First-principles data

Task: estimate the Meep, on r2SCAN result for Y4PtCu3 (Pmm2).
Answer: WGP ER (λ = 365 nm) 19.4 dB and wire-grid transmission for the passed polarisation at 365 nm 64 %

Q: What does r²SCAN give for CuAl2-type Ta2Ni (wavelength: 633, thickness: 10)?
A: The CIE 1976 colour parameter b* is 7, the C* is 7, the integrated solar absorptance A_sol of an optically flat surface is 39 %, the T_vis (daylight, 10 nm thick film) is 19 %, the width of the hyperbolic energy window is 0.00 eV and the ΔR between polarizations at 633 nm is 4 points.